DFT results

[HSE06] SrPuO4 [R-3m] (remark: doubtful): calculated energy gap = 0.00 eV
[PBEsol] trigonal Zr₂S [P3̄m1, trigonal]: V/N = 19.7 Å3/atom
[LDA] tetragonal CaZn₃Al (100) [I4mm, tetragonal], thickness t = 4.2 Å (remark: doubtful: it includes the strain energy of another functional's geometry): surface energy per unit area = 1.05 J/m^2
[SevenNet-0 (machine-learned potential)] hexagonal V₂FePt₆ (101̄0) [P6̄2m, hexagonal], thickness t = 19.1 Å (remark: not the ground state): surface energy per unit area = 1.52 J/m^2
[r²SCAN] triclinic K₂Cu₃Se₄O₁₂ [P1̄, triclinic]: cell length a = 5.434 Å, cell parameter along the b axis = 7.234 Å, c-axis lattice parameter = 8.378 Å
[HSE06] trigonal Fe₂Co₃Ga [P3̄m1, trigonal]: net magnetization = 1.70 Bohr magnetons per atom
[HSE06+D3(BJ)] monoclinic VSn₂TaSe₈ [P2/m, monoclinic], substitutional tellurium impurity at the selenium site (Te_Se) (next to 1 Sn and 2 Ta), sublattice concentration 1/16 (remark: doubtful: the cells may differ in a second way, such as a distortion that only some of them made, so their differences needn't come from the stated change): net spin magnetisation per cell = 2.904 Bohr magnetons, maximum spin magnetic moment on a single atom = 1.880 Bohr magnetons
[SG4] trigonal Au₃CuSn₄ [P3̄m1, trigonal], substitutional antimony impurity at the tin site (SbSn) (site 1 of 4), sublattice concentration 1/24: mean density of states in a window of roughly ±0.4 eV centred on EF = 0.365 states/eV per atom
[r2SCAN+D4] trigonal RbCdInCl₆ [P312, trigonal], neutral hydrogen at an interstitial site (Hᵢ), relative to the pure elements, supercell of 27 atoms (remark: doubtful: it includes the strain energy of another functional's geometry): defect formation energy = 1.92 eV
[r²SCAN] orthorhombic CoGeTe (001) [Pbca, orthorhombic], thickness t = 11.0 Å: ionization potential = 5.10 eV
[HSE06] LaPtAuSi2 [P4/nmm], (100) surface, 6.5 Å film: mean density of states in a window of roughly ±0.2 eV centred on EF = 0.389 states/eV per atom
[r2SCAN+SOC] TiO [P-62m], Na substituting for Ti (6-fold site), 1 in 18: substitutional energy = 1.81 eV